We ran HSEsol on SnTeO4F2 (space group P-421m) and found that its calculated direct gap Eg^dir is 3.61 eV, its bandgap calculated with spin–orbit coupling (SOC) is 3.62 eV, its mass per unit volume is 5.45 g/cc and its decomposition energy ΔEd (compound minus competing phases) is 30 meV/atom.

We ran HSE06 on Ag6Re2O8TeSe (space group P21) and found that its calculated direct gap Eg^dir is 2.11 eV and its bandgap calculated with spin–orbit coupling (SOC) is 1.92 eV.

We ran HSEsol on MgScReN4 (space group P4122) and found that its calculated direct gap Eg^dir is 2.73 eV, its bandgap calculated with spin–orbit coupling (SOC) is 2.72 eV, its mass per unit volume is 6.47 g/cc and its decomposition energy ΔEd (compound minus competing phases) is 82 meV/atom.

We ran HSE06 on hafnium trifluoride (HfF3) (space group Pnma) and found that its calculated direct gap Eg^dir is 2.40 eV.